DFT results

underdense amorphous InGaZnO$_{4}$ of density 5.53 g/cm³, O atom (bonded to 1 In and 2 Ga at 1.83 to 2.08 Å), defect-free, quenched sample 4; r2SCAN (remark: such values missed their lab check; a learned potential made the glass); quadrupole coupling C_Q of ¹⁷O: 5.62 MHz; field-gradient asymmetry η: 0.60